Simulation summary

Within LDA, Mn2PtNi (space group Pmmm) (+1% biaxial strain in the (001) plane) (remark: doubtful) is found to have a density of states within about 0.2 eV of the Fermi level of 1.339 states/eV per atom, a mean Fermi velocity of 2.141 10⁵ m/s, an energy relative to the unstrained cell of 3.913 meV/atom and a mean in-plane stress, positive in tension of 5.683 GPa.